Computed values

DFT (r2SCAN) run on CuAl2 intermetallic [P-3m1, No. 164] finished: ρ(300 K) = 4.9 μΩ·cm [lab value: CuAl2 (body-centered tetragonal, I4/mcm): resistivity = 8 μΩ cm]